First-principles data

r2SCAN gives BaSnTeO₆ (No. 188) (lattice parameters set to BaGeTeO₆ values) a static dielectric constant κ of 8.
PBEsol predicts that Ti₂SnGeO₈ (No. 65) has a static dielectric constant κ of 108.
AM05 predicts that α-lithium oxide (ε_biax = +2.4% in the (110) plane) has a static dielectric constant κ of 8. As measured, unstrained Li2O (Fm-3m) has a static permittivity of 8.1 (single crystal, 298 K).
r2SCAN gives Mg2ZnCdPt2O8 (Imm2) (-0.5% uniaxial strain along [010]) a static dielectric constant κ of 10.